Computed values

[r2SCAN+SOC] C12H12N4O8P2Zn2 [P21/c]: r2SCAN Eg w/ SOC = 3.87 eV
[r2SCAN+SOC] BiVO₄ (bismuth vanadium oxide) [C2, #5]: r2SCAN Eg w/ SOC = 2.96 eV
[r2SCAN+SOC] C15H12N4 [P-1]: r2SCAN Eg w/ SOC = 3.68 eV
[r2SCAN+SOC] SO3 [Ama2]: r2SCAN Eg w/ SOC = 5.30 eV